Simulation summary

1. SnCu<sub>2</sub>Au in Amm2: SOGGA cell volume per atom 15.4 A^3/atom
2. Li3LaAs2 in P-3m1: MS1 cell volume per atom 19.1 A^3/atom